Simulation summary

Crystal & Symmetry & Case & Method & Elastic stiffness constant C44 [GPa] & Polycrystalline Poisson's ratio ν (Hill average) & Longitudinal acoustic velocity (polycrystalline average) [km s⁻¹] & Speed of sound (shear waves, polycrystal) [km s⁻¹] & Debye temperature from elastic constants [K] \\
\hline
BaAuZn2Pb & I4mm & on the lattice of BaAuZn2Ge & MACE-MPA-0 (machine-learned potential) & 4.30 & 0.450 & 3.245 & 0.977 & 117.2 \\